{"compound": "4H-silicon carbide", "system": "pair made of a vanadium atom occupying a Si lattice site and a C self-interstitial, 4H polytype, charge +1, spin 1, on the quasi-cubic site of Si, about C3v symmetry, nucleus: Si with 4 C at 1.86 to 1.92 Å, 3.93 Å from the atom with the most spin, mean of 3 alike", "method": "PBEsol on HSE06 geometries", "remark": "the ground state is unsure; the isotropic part lacks core polarization", "Si-29 contact hyperfine constant [MHz]": -12.8, "b(²⁹Si) (A∥ = a + 2b) [MHz]": -1.75}